DFT results

- RhCl(PF3)2(ads) → Rh(PF3)2(ads) + Cl(ads) on Rh(211) at a CO precoverage of 7.3 nm⁻², 1.78 nm² cell: harmonic transition-state theory on RPBE//rev-vdW-DF2 (remark: may be too fast, as any rise to the separated fragments isn't counted) log10(reaction probability per collision from the gas) at 300 °C, site blocking by the layer ignored -5.1